Computed values

## Sc3Ir3GaGe2 in P-62m
r2SCAN meta-GGA results
formation energy from the elements: -1.03 eV atom⁻¹

## Pt2Te2Se in R-3m
r2SCAN meta-GGA results
remark: metallic, and in good metals electrons carry most of the heat
average sound velocity v_m: 1.37 km s⁻¹
max. P-wave velocity V_P over all directions: 3.68 km s⁻¹
minimum sound velocity over all directions: 0.98 km s⁻¹
longitudinal acoustic impedance of the polycrystalline aggregate: 24.8 MRayl
Cahill–Watson–Pohl κ_L,min at T = 300 K: 0.35 W/(m·K)